Calculated properties

DFT (PBEsol) predicts that Mn$_{4}$NbTi [P6$_{3}$mc] has a calculated density of 8.02 g/cm^3, an energy relative to competing phases of -1 meV/atom and a total density of states (TDOS) at E$_{F}$ of 1.64 per eV per atom. r2SCAN+D4 gives AgSbSe2 [R-3m] an elastic shear modulus of 23 GPa and a Young's modulus (Y) of 63 GPa. PBEsol+DMFT at 600 K with a fixed double counting, paramagnetic gives Sc$_{6}$V$_{6}$C$_{2}$NH [Ima2] (double counting: fixed, bands: pbesol, kelvin: 600) a DMFT spectral gap in the paramagnetic state of 0.0 eV, a largest screened local moment along one axis from paramagnetic DMFT of 1.90 μ_B and a largest instantaneous local magnetic moment along one axis from DMFT of 2.58 μ_B. r2SCAN+rVV10 gives Ge3Se7 [R-3m] a V/N of 23.9 Å³/atom.